Simulation summary

PBEsol+D3 run on magnesium cadmium zinc sulfide Mg₂Cd₂ZnS₅ (Cm, no. 8) (remark: doubtful) finished: hole mass (harmonic mean over directions) = 0.496 m_e
DFT (r2SCAN) run on Cd1 Hg1 Se1 Te3 Zn2 (Cm, no. 8) finished: hole mass (harmonic mean over directions) = 0.169 m_e, energy of mixing from Zn2CdHgSe4 and Zn2CdHgTe4 in the I-42m structure = 8.510 meV/atom
mTASK run on sodium silver chloride NaAg₄Cl₅ (I4/mmm, no. 139) finished: hole mass (harmonic mean over directions) = 0.830 m_e
r²SCAN+D3(BJ)-ATM run on barium silver bismuth sulfide BaAgBiS₃ (P2₁/m, no. 11) (remark: doubtful) finished: hole mass (harmonic mean over directions) = 1.541 m_e